Calculated properties

crystal & symmetry & system & theory & remark & result & observed \\
\hline
8H-SiC & No. 186 & under uniaxial strain of +1.5% in the [1$\bar{1}$00] direction & r2SCAN+D3(BJ)-ATM & - & E$_{strain}$ 3.547 meV/atom; uniaxial stress (tension positive) 7.356 GPa & - \\
MnZnCl2 & C2/m & - & PBEsol+SOC & - & magnetization M 0.00 μB per atom & - \\
PdCu4Sb & F-43m & at 12 GPa & r²SCAN & - & a-axis length 6.752 Å; ρ 10.41 g cm⁻³; mean nearest-neighbor separation 2.519 Å; shortest Cu–X distance (X in the first shell) 2.379 Å; longest Cu bond length in the first coordination shell 2.395 Å; volume strain ε$_V$ -6.968 % & - \\
Li$_4$Cs$_4$Te$_3$Se & No. 107 & - & rMGGAC & doubtful & m$_e$* 0.76 mₑ & - \\
InGaPAs & Pmc21 & - & r²SCAN & - & calculated lowest direct bandgap 0.961 eV & - \\
Ag$_3$Pt & No. 221 & - & LDA & - & wavenumber of the lowest-lying optical phonon at the Brillouin zone centre (negative if imaginary) 121.6 cm^-1 & - \\
HgMg$_3$Se$_4$ & No. 166 & - & r²SCAN & - & reciprocal of the direction-averaged inverse hole effective mass 0.513 mₑ & - \\
greenockite (CdS) & - & - & r²SCAN & - & wavenumber of the lowest-lying optical phonon at the Brillouin zone centre (negative if imaginary) 41.99 cm^-1; average κ$_L$ at 300 K 14.63 W/m·K; phonon thermal conductivity κ$_{ph}$ in the plane normal to c at 300 K 14.37 W/m·K; lattice thermal conductivity κ$_L$ along c at 300 K 15.14 W/m·K; mean phonon thermal conductivity κ$_{ph}$ at 300 K, excluding phonon-isotope scattering 15.41 W/m·K & thermal conductivity 15.9 W/(m K) (hexagonal, single crystal, 298 K), thermal conductivity 14 W/(m K) (greenockite, in the basal plane), thermal conductivity 0.2 W/(cm K) (wurtzite, along c) \\
Th$_2$N$_2$Se & No. 164 & under uniaxial strain of -1% in the [1$\bar{1}$00] direction & PBEsol & - & E$_{strain}$ 0.924 meV/atom; uniaxial stress (tension positive) -1.454 GPa & - \\
PdLaGe$_2$Si & No. 107 & - & r²SCAN & without LO-TO splitting & highest-frequency Γ mode without LO–TO splitting 332 cm^-1 & - \\
Bi$_2$LaO$_4$Br & No. 123 & - & r²SCAN & - & heat of formation -2.15 eV per atom & - \\
Sc2PtGa3 & P3m1 & - & HISS & - & atomic volume 17.9 Å³/atom & - \\
Al$_2$AgNaS$_4$ & No. 82 & - & LDA & - & calculated band gap 2.15 eV & - \\
TeAsF & No. 156 & - & DD-r2SCANH & - & calculated lowest direct bandgap 2.141 eV & - \\
Pb$_4$MgSe$_4$S & No. 71 & - & r²SCAN & - & isotropic aggregate V$_S$ 1.991 km/s; Debye temperature Θ$_D$ from the average sound velocity 219.0 K & - \\
Al$_2$Co$_2$Ti & No. 139 & - & HSE06 & doubtful: it relaxed to a cell whose proportions differ from the given one's by over 8% & atomic volume 13.9 Å³/atom & - \\
Sn$_2$Ni$_2$ScLa & No. 164 & under 1 GPa & r2SCAN+SOC & - & atomic volume 20.7 Å³/atom & - \\
P$_2$Se & No. 11 & +1.5% (001) biaxial strain & LDA & without LO-TO splitting & highest-frequency Γ mode without LO–TO splitting 445 cm^-1 & - \\
Hg$_3$CdSe$_3$Te & No. 8 & - & Stillinger-Weber (force field) & - & Debye temperature Θ$_D$ from the average sound velocity 172.2 K & - \\
NbK$_3$SeTe$_3$ & No. 160 & - & r2SCAN0 & - & calculated band gap 2.59 eV & - \\
Pb$_3$S$_2$I$_2$ & No. 12 & - & r²SCAN & - & atomic volume 35.7 Å³/atom & - \\
Au$_5$Sr & No. 191 & - & LDA & doubtful & N(E) within ~0.2 eV of E$_F$ 0.379 states/eV per atom & - \\
CuAg3Ge2S4Te2 & P1 & - & r2SCAN+D3(BJ) & - & reciprocal of the direction-averaged inverse hole effective mass 0.226 mₑ; mixing energy relative to Ag$_2$GeS$_2$Te and Cu$_2$GeS$_2$Te in the Imm2 structure -0.077 meV/atom & - \\
In7P5As2 & R3m & - & r²SCAN & - & a-axis length 4.218 Å; cell parameter along the c axis 72.30 Å; ρ 4.958 g cm⁻³; mean nearest-neighbor separation 2.571 Å & - \\
InAu$_2$Pd & No. 123 & - & r2SCAN+rVV10 & - & atomic volume 17.3 Å³/atom & - \\
Zr$_2$ScN$_3$ & No. 71 & - & LDA & - & calculated band gap 0.00 eV & - \\
Pb$_5$SSe$_2$Te$_2$ & No. 166 & - & PET-OMat-S (machine-learned potential) & without LO-TO splitting & highest-frequency Γ mode without LO–TO splitting 186 cm^-1 & - \\
Al$_2$ZnAu$_3$ & No. 123 & - & GAM & - & heat of formation -0.11 eV per atom & - \\
VRu2Mg & Fm-3m & at 10 GPa & MS2 & - & atomic volume 13.2 Å³/atom & - \\
RhLiCs$_2$Br$_6$ & No. 164 & - & HSE06 & - & atomic volume 33.1 Å³/atom & - \\
In$_4$Se$_3$S & No. 160 & under biaxial strain of +2% in the (0001) plane, other dimensions fixed & r2SCAN+D3(BJ) & - & wavenumber of the lowest-lying optical phonon at the Brillouin zone centre (negative if imaginary) 16.87 cm^-1 & - \\
RuGa2 & Fddd & at 3 GPa & HSE06 & without LO-TO splitting & highest-frequency Γ mode without LO–TO splitting 304 cm^-1 & - \\